Calculated properties

DFT (r2SCAN) predicts that O on N's site next to a vacancy of Al in wurtzite AlN (space group P63mc) (charge 0, Cs symmetry, atom: the defect's O, with 3 Al as neighbours) (remark: the ground state's spin is unsure) has an ω_E (stiffest axis, all other atoms clamped) of 617 cm^-1, an Einstein wavenumber along the intermediate principal axis (all other atoms fixed) of 593 cm^-1 and an Einstein-oscillator wavenumber ν̃_E for one atom vibrating along its axis of smallest force constant in an otherwise rigid lattice of 374 cm^-1.

DFT (r2SCAN) gives N on C's site next to O on C's site in 4H-SiC (space group P63mc) (4H polytype, charge -1, C1 symmetry, atom: the defect's O, with 2 Si as neighbours) an ω_E (stiffest axis, all other atoms clamped) of 887 cm^-1, an Einstein wavenumber along the intermediate principal axis (all other atoms fixed) of 465 cm^-1 and an Einstein-oscillator wavenumber ν̃_E for one atom vibrating along its axis of smallest force constant in an otherwise rigid lattice of 298 cm^-1.

DFT (r2SCAN) predicts that N on As's site next to Sn on Ga's site in zinc-blende GaAs (space group F-43m) (charge 0, C3v symmetry, atom: the defect's N, with 3 Ga and 1 Sn as neighbours) has an ω_E (stiffest axis, all other atoms clamped) of 459 cm^-1, an Einstein wavenumber along the intermediate principal axis (all other atoms fixed) of 458 cm^-1 and an Einstein-oscillator wavenumber ν̃_E for one atom vibrating along its axis of smallest force constant in an otherwise rigid lattice of 271 cm^-1.

PBEsol at r²SCAN's lattice gives a substitutional sulfur impurity at the nitrogen site in β-silicon nitride (charge -3, C1 but nearly Cs symmetry, atom: the defect's S, with 2 Si and 1 N as neighbours) an ω_E (stiffest axis, all other atoms clamped) of 391 cm^-1.

DFT (r2SCAN) gives a substitutional magnesium impurity at the zirconium site neighboring a substitutional nitrogen impurity at the oxygen site in monoclinic zirconia (space group P21/c, monoclinic) (charge +3, at a 3-fold site of O, C1 symmetry, atom: the defect's N, with 2 O and 2 Zr as neighbours) an ω_E (stiffest axis, all other atoms clamped) of 1016 cm^-1, an Einstein wavenumber along the intermediate principal axis (all other atoms fixed) of 969 cm^-1 and an Einstein-oscillator wavenumber ν̃_E for one atom vibrating along its axis of smallest force constant in an otherwise rigid lattice of 336 cm^-1.

PBEsol at r²SCAN's lattice predicts that Be on Ga's site next to S on O's site in beta-Ga2O3 (space group C2/m) (charge -1, at a 4-fold site of Ga and a 3-fold site of O, Cs symmetry, atom: the defect's Be, with 3 O and 1 S as neighbours) has an ω_E (stiffest axis, all other atoms clamped) of 716 cm^-1.

DFT (r2SCAN) gives a vacancy on the oxygen sublattice neighboring hydrogen at an interstitial site in zirconium silicate (space group I41/amd, tetragonal) (charge -3, C1 symmetry, atom: the defect's H, with 1 Si, 2 Zr and 1 O as neighbours) an ω_E (stiffest axis, all other atoms clamped) of 1646 cm^-1, an Einstein wavenumber along the intermediate principal axis (all other atoms fixed) of 1219 cm^-1 and an Einstein-oscillator wavenumber ν̃_E for one atom vibrating along its axis of smallest force constant in an otherwise rigid lattice of 680 cm^-1.

DFT (r2SCAN) predicts that a substitutional carbon impurity at the oxygen site neighboring a substitutional scandium impurity at the hafnium site in hafnium oxide (space group Pca21, orthorhombic) (charge +3, at a 3-fold site of O, C1 symmetry, atom: the defect's C, with 2 O, 1 Hf and 1 Sc as neighbours) has an ω_E (stiffest axis, all other atoms clamped) of 1095 cm^-1, an Einstein wavenumber along the intermediate principal axis (all other atoms fixed) of 958 cm^-1 and an Einstein-oscillator wavenumber ν̃_E for one atom vibrating along its axis of smallest force constant in an otherwise rigid lattice of 561 cm^-1.

DFT (r2SCAN) gives a substitutional magnesium impurity at the indium site neighboring a substitutional nitrogen impurity at the oxygen site in c-indium oxide (charge +1, C1 symmetry, atom: the defect's N, with 1 O, 1 Mg and 2 In as neighbours) an ω_E (stiffest axis, all other atoms clamped) of 769 cm^-1, an Einstein wavenumber along the intermediate principal axis (all other atoms fixed) of 421 cm^-1 and an Einstein-oscillator wavenumber ν̃_E for one atom vibrating along its axis of smallest force constant in an otherwise rigid lattice of 371 cm^-1.